Simulation summary

crystal, system, functional, remark, "vacuum level shift ΔE_vac on coating, excluding band bending [eV]"
bare monoclinic ZrO2(-111), "ordered monolayer of the alcohol C4H10O (R-OH → RO* + H*, R = butyl, H* on a surface anion), 2.25 molecules per nm², 1 per cell", optB88-vdW on rev-vdW-DF2 geometries, this kind of calculation missed its lab check; such changes were mostly too negative, -0.80